Q: What does HSEsol give for Li$_{4}$Sr$_{2}$LuAlSiN$_{6}$ (Cm, no. 8)?
A: The energy of formation is -1.09 eV/atom.

Q: What does the study of adsorption in HSE06+D4 (starting from r²SCAN's structures) give for the (1 1 0) face of Li$_{2}$Te$_{2}$O$_{5}$ (Pbcn, no. 60) (slab: large)?
A: The adsorption energy of OH by HSE06+D4 is 1.83 eV.

Task: estimate the HSE06 result for GdAg11GaAs3Se16 (Cm).
Answer: theoretical least direct gap 0.84 eV

Task: estimate the r²SCAN+rVV10 result for the (0001) surface of Cs3BC7 (R-3m).
Answer: work function 1.90 eV

Q: What does RPBE give for the (001) surface of CaCoPt4AuSn (Pmmn)?
A: The adsorption energy of H by RPBE is -0.47 eV, the adsorption energy of OH by RPBE is -0.44 eV and the adsorption energy of H less that of OH by RPBE is -0.03 eV.

Q: What does HSE06 give for RbErZnSe$_{3}$ (Cmcm, no. 63) (remark: 4f levels left out)?
A: The theoretical band gap is 3.06 eV.

Q: What does SCAN give for RhPd$_{2}$Au$_{3}$Be$_{4}$ (Amm2, no. 38)?
A: The volume is 12.3 Å³/atom.

Q: What does HSE06 give for RhTaO4 (I41md)?
A: The theoretical band gap is 2.73 eV.

Task: estimate the r2SCAN result for CsMgBi (P4/nmm).
Answer: energy of formation -0.63 eV/atom

Q: What does r2SCAN give for the (0 4 1) face of AcSnGe (Cmcm, no. 63)?
A: The work function is 3.73 eV.

Q: What does r²SCAN+rVV10 give for SrIn$_{2}$S$_{4}$ (Fddd, no. 70)?
A: The density is 4.11 g/cm³ and the cohesive energy is 4.09 eV/atom.

Q: What does HSE06 give for Ge11Si5O32 (P-4)?
A: The theoretical band gap is 6.25 eV.

Q: What does r2SCAN give for Ca2SF2 (P-3m1)?
A: The shear modulus is 43 GPa and the Young's modulus is 108 GPa.

Q: What does r2SCAN give for the (1 1 2) face of ThNiIrGa$_{2}$ (P4/nmm, no. 129)?
A: The adsorption energy of whole CH4 in r2SCAN is -0.26 eV.

Task: estimate the r2SCAN result for the (0 1 1) face of GdGa$_{23}$B$_{8}$N$_{32}$ (P1, no. 1) (remark: may be polar).
Answer: surface energy 1.92 J/m2

Q: What does r2SCAN give for Ba$_{4}$Mo$_{3}$O$_{12}$(SeO$_{3}$) (P1, no. 1)?
A: The energy of formation is -2.58 eV/atom.